Simulation summary

trigonal intermetallic PdPtSn2 (11-20) [P-3m1, #164] by learned potential, on a structure that it relaxed and DFT didn't → C adsorption energy from a machine-learned potential (geometry optimized with that potential, not DFT) 4.05 eV, adsorption energy of CH3 predicted by a machine-learned interatomic potential on its own optimized structure, with no DFT optimization 0.53 eV, E_ads(C) − E_ads(CH3) (ML potential energies and geometry, not DFT-relaxed) 3.52 eV
tetragonal samarium nickel antimonide SmNiSb2 (001) [P4/nmm, #129] by learned potential, on a structure that it relaxed and DFT didn't → C adsorption energy from a machine-learned potential (geometry optimized with that potential, not DFT) 3.71 eV, adsorption energy of CH3 predicted by a machine-learned interatomic potential on its own optimized structure, with no DFT optimization 0.66 eV, E_ads(C) − E_ads(CH3) (ML potential energies and geometry, not DFT-relaxed) 3.04 eV
Rh3Ga3Ge4 [Im-3m], (110) surface by learned potential, on a structure that it relaxed and DFT didn't → C adsorption energy from a machine-learned potential (geometry optimized with that potential, not DFT) 2.92 eV, adsorption energy of CH3 predicted by a machine-learned interatomic potential on its own optimized structure, with no DFT optimization 0.46 eV, E_ads(C) − E_ads(CH3) (ML potential energies and geometry, not DFT-relaxed) 2.46 eV
tetragonal praseodymium nickel phosphide PrNi2P2 (103) [I4/mmm, #139] by learned potential, on a structure that it relaxed and DFT didn't → C adsorption energy from a machine-learned potential (geometry optimized with that potential, not DFT) 3.52 eV, adsorption energy of CH3 predicted by a machine-learned interatomic potential on its own optimized structure, with no DFT optimization 0.74 eV, E_ads(C) − E_ads(CH3) (ML potential energies and geometry, not DFT-relaxed) 2.78 eV
Ir3ZnB2 [I-4m2], (001) surface by learned potential, on a structure that it relaxed and DFT didn't → C adsorption energy from a machine-learned potential (geometry optimized with that potential, not DFT) 3.96 eV, adsorption energy of CH3 predicted by a machine-learned interatomic potential on its own optimized structure, with no DFT optimization 0.82 eV, E_ads(C) − E_ads(CH3) (ML potential energies and geometry, not DFT-relaxed) 3.13 eV
Mn3Ni4Sb3 [Imm2], (010) surface by learned potential, on a structure that it relaxed and DFT didn't → C adsorption energy from a machine-learned potential (geometry optimized with that potential, not DFT) 2.95 eV, O adsorption energy from a machine-learned potential (geometry optimized with that potential, not DFT) -0.33 eV, carbon adsorption energy minus oxygen adsorption energy from a machine-learning force field (MLFF), on an MLFF-optimised structure not optimised by DFT 3.28 eV
trigonal cobalt nickel silicide Co5Ni26Si12 (0001) [P321, #150] by learned potential, on a structure that it relaxed and DFT didn't → C adsorption energy from a machine-learned potential (geometry optimized with that potential, not DFT) 2.27 eV, O adsorption energy from a machine-learned potential (geometry optimized with that potential, not DFT) 0.12 eV, carbon adsorption energy minus oxygen adsorption energy from a machine-learning force field (MLFF), on an MLFF-optimised structure not optimised by DFT 2.15 eV
PrCoSi2 [Cmcm], (110) surface by learned potential, on a structure that it relaxed and DFT didn't → C adsorption energy from a machine-learned potential (geometry optimized with that potential, not DFT) 2.22 eV, adsorption energy of CH3 predicted by a machine-learned interatomic potential on its own optimized structure, with no DFT optimization 0.35 eV, E_ads(C) − E_ads(CH3) (ML potential energies and geometry, not DFT-relaxed) 1.87 eV